Within PET-OMat-S (machine-learned potential), V$_{2}$Pd in P4/nmm is found to have a G$_{H}$ of 44.54 GPa, a Hill Young's modulus E$_{H}$ of 123.1 GPa, a C$_{11}$ of 225.1 GPa, a C$_{12}$ of 151.7 GPa, a C$_{13}$ of 148.7 GPa and a C$_{33}$ of 211.9 GPa. Cs$_{6}$B$_{2}$AsP$_{3}$ in P1 was studied in DFT-PBEsol, where its G$_{H}$ equals 6.71 GPa, its Hill Young's modulus E$_{H}$ equals 17.67 GPa, its ν (Hill average) equals 0.316, its longitudinal sound speed in the polycrystalline material equals 2.556 km s⁻¹ and its shear sound speed (polycrystalline) equals 1.326 km s⁻¹. Within SevenNet-l3i5 (machine-learned potential), La$_{2}$PtAuZn$_{4}$ in Amm2 is found to have a G$_{H}$ of 17.94 GPa, a Hill Young's modulus E$_{H}$ of 49.86 GPa, a ν (Hill average) of 0.390, a longitudinal sound speed in the polycrystalline material of 3.251 km s⁻¹, a shear sound speed (polycrystalline) of 1.381 km s⁻¹ and an elastic Debye temperature θ$_{D}$ of 169.7 K. KDyTe2 in R-3m was studied in SevenNet-l3i5 (machine-learned potential), where its G$_{H}$ equals 13.98 GPa, its Hill Young's modulus E$_{H}$ equals 35.80 GPa, its C$_{11}$ equals 52.57 GPa, its C$_{12}$ equals 18.79 GPa, its C$_{13}$ equals 17.20 GPa and its C$_{33}$ equals 36.78 GPa. Within MACE-MPA-0 (machine-learned potential), Zr$_{3}$SiS in Cmcm is found to have a G$_{H}$ of 69.42 GPa, a Hill Young's modulus E$_{H}$ of 178.1 GPa, a ν (Hill average) of 0.283, a longitudinal sound speed in the polycrystalline material of 6.304 km s⁻¹, a shear sound speed (polycrystalline) of 3.470 km s⁻¹ and an elastic Debye temperature θ$_{D}$ of 429.8 K. Within PET-MAD-S 1.6 (machine-learned potential), BaPbTe2 in R3m is found to have a G$_{H}$ of 17.91 GPa, a Hill Young's modulus E$_{H}$ of 45.61 GPa, a C$_{11}$ of 50.43 GPa, a C$_{12}$ of 21.07 GPa, a C$_{13}$ of 24.45 GPa and a C$_{33}$ of 63.13 GPa. Nb2VAl3 in C2/m was studied in PET-OMat-S (machine-learned potential), where its G$_{H}$ equals 46.77 GPa, its Hill Young's modulus E$_{H}$ equals 126.7 GPa, its ω$_{max}$(Γ) of the simulation cell equals 324.8 cm-1, its ν (Hill average) equals 0.355, its longitudinal sound speed in the polycrystalline material equals 6.162 km s⁻¹ and its shear sound speed (polycrystalline) equals 2.925 km s⁻¹. Within MACE-MPA-0 (machine-learned potential), LiNbO3-type MgTiO$_{3}$ is found to have a G$_{H}$ of 75.84 GPa, a Hill Young's modulus E$_{H}$ of 195.6 GPa, a C$_{11}$ of 296.8 GPa, a C$_{12}$ of 116.6 GPa, a C$_{13}$ of 83.92 GPa and a C$_{33}$ of 245.8 GPa. Within PET-MAD-S 1.6 (machine-learned potential), Ag$_{2}$GeSSe$_{2}$ in Imm2 is found to have a G$_{H}$ of 9.41 GPa, a Hill Young's modulus E$_{H}$ of 26.41 GPa, a ν (Hill average) of 0.404, a longitudinal sound speed in the polycrystalline material of 3.275 km s⁻¹, a shear sound speed (polycrystalline) of 1.313 km s⁻¹ and an elastic Debye temperature θ$_{D}$ of 152.9 K. Within GFN1-xTB (tight binding), ordered AlP$_{0.4}$As$_{0.6}$ in I$\bar{4}$m2 is found to have a G$_{H}$ of 31.72 GPa, a Hill Young's modulus E$_{H}$ of 82.46 GPa, a C$_{11}$ of 118.8 GPa, a C$_{12}$ of 31.72 GPa, a C$_{13}$ of 55.09 GPa and a C$_{33}$ of 96.17 GPa. Within PET-OMAD-S (machine-learned potential), LaRh$_{2}$Si$_{2}$N in I4/mmm is found to have a G$_{H}$ of 70.67 GPa, a Hill Young's modulus E$_{H}$ of 186.4 GPa, a C$_{11}$ of 232.9 GPa, a C$_{12}$ of 134.9 GPa, a C$_{13}$ of 120.6 GPa and a C$_{33}$ of 342.9 GPa. Within PET-OMat-S (machine-learned potential), NiAlH$_{6}$ in R$\bar{3}$ is found to have a G$_{H}$ of 38.32 GPa, a Hill Young's modulus E$_{H}$ of 84.08 GPa, a C$_{11}$ of 80.14 GPa, a C$_{12}$ of -1.90 GPa, a C$_{13}$ of 14.90 GPa and a C$_{33}$ of 104.3 GPa.